{"formula": "Al₂O₃ (011̄2) [R3̄c] grown on BaTe (100) [Fm3̄m]", "xc": "r2SCAN+rVV10", "ideal work of separation [J/m²]": 0.917, "d_min (film–substrate) [Å]": 2.76, "interface dipole barrier [eV]": 0.471}
{"formula": "HoTe (100) [Fm3̄m] grown on Mg₂SiO₄ (100) [Pnma]", "xc": "r2SCAN+rVV10", "remark": "this method failed a lab check: work of separation", "ideal work of separation [J/m²]": 0.571}
{"formula": "Ag (110) [Fm3̄m] grown on CaB₂O₄ (001) [Pbcn]", "xc": "r2SCAN+rVV10", "remark": "this method failed a lab check: work of separation", "ideal work of separation [J/m²]": 0.481}
{"formula": "Na (111) [Im3̄m]/CaNb₂O₄ (010) [Pbcm] Schottky contact", "xc": "r2SCAN+rVV10 with HSE06 band edges", "remark": "this method failed a lab check: a barrier's change between two metals on one substrate", "Φ_Bn [eV]": 1.96, "Φ_Bp [eV]": 0.134}
{"formula": "CdGeAs₂ (110) [I4̄2d] grown on GeS (100) [Pnma]", "xc": "r2SCAN+rVV10", "ideal work of separation [J/m²]": 0.315, "d_min (film–substrate) [Å]": 3.06, "interface dipole barrier [eV]": 0.0176}
{"formula": "Au (100) [Fm3̄m]/ThOS (001) [P4/nmm] Schottky contact", "xc": "r2SCAN+rVV10 with HSE06 band edges", "remark": "this method failed a lab check: a barrier's change between two metals on one substrate", "Φ_Bn [eV]": -0.0655, "Φ_Bp [eV]": 1.91}
{"formula": "BaZr₀.₇₅Ti₀.₂₅O₃/BaTiO₃ interface, pseudomorphic on PbSnO₃(001)", "xc": "a dielectric-dependent hybrid + SOC", "remark": "this method failed a lab check: barrier for electrons", "CBM of the second layer relative to the first layer [eV]": -0.683}
{"formula": "Fm-3m CoSi2(110) on I-42d AgAlSe2(101)", "xc": "r2SCAN+rVV10", "d_min (film–substrate) [Å]": 2.40, "interface dipole barrier [eV]": 0.280}
{"formula": "HfN₄Ti₄", "sg": "C2/m", "xc": "r2SCAN", "shear modulus μ [GPa]": 130, "modulus of elasticity in tension [GPa]": 330}
{"formula": "RuAl (100) [Pm3̄m] grown on CuFeO₂ (011̄2) [R3̄m]", "xc": "r2SCAN+rVV10", "d_min (film–substrate) [Å]": 1.99, "interface dipole barrier [eV]": -0.416}
{"formula": "La₂O₃ (110) [Ia3̄] grown on AlP (110) [F4̄3m]", "xc": "r2SCAN+rVV10", "ideal work of separation [J/m²]": 1.98, "d_min (film–substrate) [Å]": 1.78, "interface dipole barrier [eV]": -3.39}
{"formula": "YAlO₃ (001) [Pnma]/RbSmO₂ (101̄4) [R3̄m] interface", "xc": "r2SCAN+rVV10 with HSE06 band edges", "remark": "4f levels left out", "VBM of the film relative to the substrate [eV]": -0.506, "CBM of the film relative to the substrate [eV]": 1.96}
{"formula": "KNbO₃/K₀.₅Na₀.₅Ta₀.₇₅Nb₀.₂₅O₃ interface, pseudomorphic on K₀.₅Na₀.₅Ta₀.₇₅Nb₀.₂₅O₃(001)", "xc": "a dielectric-dependent hybrid + SOC", "remark": "this method failed a lab check: barrier for electrons", "CBM of the second layer relative to the first layer [eV]": 0.538}
{"formula": "RuO₂ (100) [P4₂/mnm]/SrN₂O₆ (110) [Pa3̄] Schottky contact", "xc": "r2SCAN+rVV10 with HSE06 band edges", "remark": "this method failed a lab check: a barrier's change between two metals on one substrate", "Φ_Bn [eV]": 1.86, "Φ_Bp [eV]": 3.92}
{"formula": "PrHg (100) [Pm3̄m] grown on Ba₂PdF₆ (100) [Cmce]", "xc": "r2SCAN+rVV10", "remark": "this method failed a lab check: work of separation", "ideal work of separation [J/m²]": 4.89}
{"formula": "CoPt (101) [P4/mmm] grown on LaNi₂ (111) [Fd3̄m]", "xc": "r2SCAN+rVV10", "d_min (film–substrate) [Å]": 2.57, "work function difference (film minus the substrate) [eV]": 1.87}
{"formula": "AlLu on amorphous ZrO2", "xc": "r2SCAN", "remark": "a learned potential made the glass; this method failed a lab check: effective work function on HfO₂", "effective metal work function [eV]": 3.58}
{"formula": "AlGaAs₂ (100) [P4̄m2] [zincblende (110)]/SrNb₂O₆ (010) [P2₁/c] interface, lattice match 2", "xc": "r2SCAN+rVV10 with HSE06 band edges", "VBM of the film relative to the substrate [eV]": 3.74, "CBM of the film relative to the substrate [eV]": 0.976}
{"formula": "1L InSe contacted by TaN (110)", "xc": "r2SCAN+rVV10 with HSE06 band edges", "remark": "the sheet didn't stay whole; this method failed a lab check: a barrier's change between two contacts, against spectra", "Φ_Bn [eV]": 1.07, "Φ_Bp [eV]": 1.34}
{"formula": "Co₂MnSi (110) [Fm3̄m] grown on Pt (110) [Fm3̄m], lattice match 2", "xc": "r2SCAN+rVV10", "ideal work of separation [J/m²]": 4.47, "d_min (film–substrate) [Å]": 2.37, "work function difference (film minus the substrate) [eV]": -0.660}
{"formula": "P63/mmc NiSb(10-11) on F-43m ZnSe(100)", "xc": "r2SCAN+rVV10", "d_min (film–substrate) [Å]": 2.34, "interface dipole barrier [eV]": -0.309}
{"formula": "W (110) [Im3̄m] grown on AgScO₂ (011̄2) [R3̄m], lattice match 2", "xc": "r2SCAN+rVV10", "d_min (film–substrate) [Å]": 2.11, "interface dipole barrier [eV]": 1.42}
{"formula": "Mg₃Sb₂ (0001) [P3̄m1]/Al₅C₃N (0001) [P6₃/mmc] interface", "xc": "r2SCAN+rVV10 with HSE06 band edges", "VBM of the film relative to the substrate [eV]": 1.56, "CBM of the film relative to the substrate [eV]": -0.227}
{"formula": "KMgF₃ (100) [Pm3̄m] grown on Ge (100) [Fd3̄m]", "xc": "r2SCAN+rVV10", "d_min (film–substrate) [Å]": 2.54, "interface dipole barrier [eV]": -0.898}